| formula | symmetry | case | theory | remark | result |
|---|---|---|---|---|---|
| chalcopyrite BeSnAs2 | #122 | Sb_Sn center | r2SCAN with HSE06 band edges | - | N_unpaired (q = +1) 0.00; N_unpaired (q = 0) 1; N_unpaired (q = -1) 0.00 |
| C12H8N2O6U | #9 | (010) slab, terminated by a half layer of O, with H (out of C2OH), a half layer of C, H, C2O (out of C2OH), a half layer of O and C beneath | r2SCAN+rVV10 | - | surface energy γ 0.16 J/m2 |
| BaMg2O3 | #71 | (101) slab, terminated by a half layer of Ba, with O beneath | r²SCAN | - | surface energy γ 1.17 J/m2 |
| baddeleyite-type hafnium dioxide | - | O_i-Zr_Hf complex | HSE | - | metastable charge-state transition level (2+/1+) referenced to the VBM 0.90 eV; metastable charge-state transition level (2+/1+) under the CBM 4.78 eV; metastable charge-state transition level (1+/0) referenced to the VBM 0.88 eV; metastable charge-state transition level (1+/0) under the CBM 4.81 eV; metastable charge-state transition level (0/1-) referenced to the VBM 2.88 eV; metastable charge-state transition level (0/1-) under the CBM 2.81 eV |
| ScIn(BO3)2 | #148 | Sn_In center, in the growth limit that most favours this defect | r2SCAN with HSE06 band edges | - | formation energy at the VBM for charge state +1 -3.18 eV; formation energy at the VBM for charge state 0 1.36 eV; formation energy at the VBM for charge state -1 5.34 eV |
| strontium tin oxide | #74 | Sr_Sn center, in the growth limit that most favours this defect | r2SCAN with HSE06 band edges | further charges may be stable; The perfect crystal gains by a distortion that a defect or a carrier set off in another calculation, so it is probably unstable at 0 K, and these numbers are for the undistorted form | formation energy with the Fermi level at midgap 3.51 eV |
| pentlandite-type Co8RhS8 | - | (110) slab, terminated by a half layer of Co4S4, with Co4RhS4 beneath | r²SCAN | - | WF 4.17 eV |
| SrZn2As2 | #164 | Fe_Zn center | r2SCAN with HSE06 band edges | - | 0–0 transition energy for hole capture starting from charge state -1 0.85 eV; relaxation energy E_rel (hole capture, initial charge -1) 0.21 eV; average vibrational quantum for hole capture by a center of charge -1 20 meV; lower bound to the Huang-Rhys S factor for hole capture at a centre in charge state -1 10.1; classical energy barrier for hole capture by multiphonon emission at charge -1 0.51 eV; E_em (radiative h⁺ capture, initial charge -1) 0.65 eV |